formula & symmetry & functional & N(E) within ~0.2 eV of E$_{F}$ [states/eV per atom] & avg. Fermi velocity v$_{F}$ [10⁵ m/s] \\
\hline
copper gallium diselenide & P3m1 & MS-PBEl & 0.151 & 2.618 \\